First-principles data

Crystal	Symmetry	System	Method	Remark	Result
tetragonal CsLiBrCl	P4/nmm	-	PET-OMat-S (machine-learned potential)	-	second-order elastic constant C44 5.01 GPa; highest Γ-point phonon frequency of the simulation cell 374.4 cm-1; formation energy referenced to the P4/nmm phases of CsLiBr2 and CsLiCl2 10.18 meV/atom; Poisson's ratio from the Hill-averaged bulk and shear moduli 0.322
Na2CdSnS4	I-42m	(001) surface, 6.6 Å film	PET-OMat-S (machine-learned potential)	-	γ_surf 0.51 J/m^2
rhombohedral LaScBiAlO6	R3	-	SevenNet-0 (machine-learned potential)	-	G_H 44.53 GPa; modulus of elasticity (Hill average) 119.3 GPa; second-order elastic constant C11 236.8 GPa; second-order elastic constant C12 113.6 GPa; second-order elastic constant C13 68.27 GPa; second-order elastic constant C33 169.7 GPa
beta-Ge3N4	P6_3/m	(0001) slab, film 7.8 angstroms in thickness	rev-vdW-DF2	-	E_vac − E_VBM 6.18 eV
monoclinic Sn5ZnO6	Pm	two-dimensional (2D) nanosheet, layer number N = 1	r2SCAN meta-GGA	-	electron effective mass m* 1.49 m_e
tetragonal Pd5CdAs	P4/mmm	-	GGA-PBE	-	electronic density of states near the Fermi level (within about 0.4 eV) 0.383 states/eV per atom
trigonal PbGeCSi	P3m1	(11-20) slab, film 3.8 angstroms in thickness	GGA-PBEsol	-	γ_surf 0.75 J/m^2
Cd3S2Te	P-3m1	-	rev-vdW-DF2	-	electronic density of states near the Fermi level (within about 0.2 eV) 0.192 states/eV per atom
Ca2Pb3Sn3	P-4m2	Y substituting for Ca (next to 4 Pb and 8 Sn), 25% Y	DFT-LDA	doubtful	electronic density of states near the Fermi level (within about 0.4 eV) 0.458 states/eV per atom
1T-PtSe2	P-3m1	vanadium-on-platinum substitution, +1.5% (0001) epitaxial strain, dopant fraction 1/9	rev-vdW-DF2	-	electronic density of states near the Fermi level (within about 0.4 eV) 0.360 states/eV per atom; spin polarization around the Fermi energy 29.56 %; total magnetization of the cell 1.866 μ_B; maximum site-projected spin moment 1.670 μ_B
monoclinic ordered Ge0.75Si0.25O2	C2	Sb_Ge center (site 2 of 2), 1 of 6 replaced	PET-OMat-S (machine-learned potential)	-	energy of substitution 2.18 eV
hexagonal BaPtSb	P-6m2	(11-20) slab, film 9.1 angstroms in thickness	GGA-PBE	doubtful: it includes the strain energy of another functional's geometry	γ_surf 0.63 J/m^2